Calculated properties

r2SCAN meta-GGA run on Cs2Al2O(PO4)2 [#2], at 300 K finished: percentage contribution of four-phonon processes to the scattering of heat-carrying phonons = 10, percentage of κ_lat carried by phonon coherences = 18
r2SCAN meta-GGA run on P2O5 [#43], at 600 K finished: percentage contribution of four-phonon processes to the scattering of heat-carrying phonons = 11, percentage of κ_lat carried by phonon coherences = 21
r2SCAN meta-GGA run on Ca11(CN2)2N6 [#136], at 300 K finished: percentage contribution of four-phonon processes to the scattering of heat-carrying phonons = 32
r2SCAN+U run on MnVP2O7 [#5], at 300 K finished: percentage contribution of four-phonon processes to the scattering of heat-carrying phonons = 34
r2SCAN+rVV10 run on C6H4Cl2N2NiO [#13], at 300 K finished: percentage contribution of four-phonon processes to the scattering of heat-carrying phonons = 12, percentage of κ_lat carried by phonon coherences = 6
r2SCAN meta-GGA run on SrZr4(AsO4)6 [#148], at 300 K finished: percentage contribution of four-phonon processes to the scattering of heat-carrying phonons = 18, percentage of κ_lat carried by phonon coherences = 52
r2SCAN+rVV10 run on CuVO4 [Imma], at 600 K finished: percentage contribution of four-phonon processes to the scattering of heat-carrying phonons = 26, percentage of κ_lat carried by phonon coherences = 20
r2SCAN+U run on NaCoPO4 [#14], at 300 K finished: percentage contribution of four-phonon processes to the scattering of heat-carrying phonons = 11, percentage of κ_lat carried by phonon coherences = 14
r2SCAN meta-GGA run on ZrTa(PO4)3 [#161], at 300 K finished: percentage contribution of four-phonon processes to the scattering of heat-carrying phonons = 17, percentage of κ_lat carried by phonon coherences = 39
r2SCAN meta-GGA run on BaSr(CO3)2 [#15], at 300 K finished: percentage contribution of four-phonon processes to the scattering of heat-carrying phonons = 13, percentage of κ_lat carried by phonon coherences = 20
r2SCAN meta-GGA run on GeO2 [#119], at 600 K finished: percentage contribution of four-phonon processes to the scattering of heat-carrying phonons = 17, percentage of κ_lat carried by phonon coherences = 7
r2SCAN+U run on CaFeSn(PO4)3 [R3c], at 300 K finished: percentage contribution of four-phonon processes to the scattering of heat-carrying phonons = 13, percentage of κ_lat carried by phonon coherences = 31
r2SCAN+U run on RbFe(SO4)2 [P-3], at 300 K finished: percentage contribution of four-phonon processes to the scattering of heat-carrying phonons = 17, percentage of κ_lat carried by phonon coherences = 11
r2SCAN meta-GGA run on Sr2GaTaO6 [#87], at 300 K finished: percentage contribution of four-phonon processes to the scattering of heat-carrying phonons = 14, percentage of κ_lat carried by phonon coherences = 18
r2SCAN meta-GGA run on SrSeO4 [#63], at 300 K finished: percentage contribution of four-phonon processes to the scattering of heat-carrying phonons = 12, percentage of κ_lat carried by phonon coherences = 5
r2SCAN meta-GGA run on Zn2(BO3)(OH) [#4], at 300 K finished: percentage contribution of four-phonon processes to the scattering of heat-carrying phonons = 7, percentage of κ_lat carried by phonon coherences = 4